First-principles data

Formula  Space group  System  Method  Remark  Result
WMoPt$_{2}$  #123  using the WMoRh$_{2}$ cell parameters  LDA  -  density of states within about 0.2 eV of the Fermi level 0.959 states/eV per atom; mean Fermi velocity 3.838 10⁵ m/s
CaZnO$_{2}$  #115  -  LDA  -  formation energy -2.4 eV per atom
SnGeO$_{4}$  #14  -  HSE06  -  volume 10 Å³ per atom
OsHCl6  C2/m  at 2 GPa  v2-sregTM  -  magnetic moment 0.0 μB per atom
TaPd$_{2}$Pt  #123  using the VPd$_{2}$Pt cell parameters  revTPSS  -  density of states within about 0.2 eV of the Fermi level 1.331 states/eV per atom; mean Fermi velocity 2.447 10⁵ m/s
Fe$_{3}$MoAl$_{2}$  #156  -  PBEsol+DMFT  -  largest lasting moment of a d shell in the paramagnet 1.900 μB; largest instantaneous moment of a d shell 2.356 μB
Mg$_{4}$CdS$_{5}$  #119  -  PBEsol  -  lowest optical phonon at the zone centre (negative if imaginary) 53.74 cm⁻¹; mean electronic relative permittivity 4.489; mean lattice thermal conductivity at 300 K 9.942 W/(m K); lattice thermal conductivity across the c axis at 300 K 12.36 W/(m K); mean lattice thermal conductivity at 300 K with a single isotope of each element 10.26 W/(m K); long-wavelength refractive index (mean over directions) 2.119
Mg$_{4}$IrAgSn$_{2}$  #187  -  PET-OMAD-S (machine-learned potential)  -  formation energy -0.3 eV per atom
ZrNiCuAl  #216  -  r2SCAN  -  phonon-limited resistivity at 300 K 40 μΩ cm
TiAg$_{3}$S$_{4}$  #215  -  r2SCAN  -  volume 27 Å³ per atom
ZrHfTiO  #71  -  r2SCAN  -  mean distance from Hf to its 2 nearest neighbours 2.205 Å
MnBiSbO$_{6}$  #149  -  SCAN  doubtful: it includes the strain energy of another functional's geometry  energy of mixing from MnSb2O6 and MnBi2O6 in the P-31m structure 40.13 meV/atom
VMoSiGe$_{3}$  #8  -  PET-OMat-S (machine-learned potential)  -  transverse speed of sound in a polycrystal 3.985 km/s; elastic Debye temperature 534.8 K
TiNb$_{2}$Mn$_{3}$  #123  -  r2SCAN-L  -  magnetic moment 0.1 μB per atom
YRu$_{2}$GeSi  #107  +3% (001) biaxial strain  rMS-RPBEl  -  energy relative to the unstrained cell 27.69 meV/atom; mean in-plane stress, positive in tension 8.346 GPa
Mg$_{3}$Ge$_{2}$ZnO$_{6}$  #6  -  r2SCAN+rVV10  -  volume 12 Å³ per atom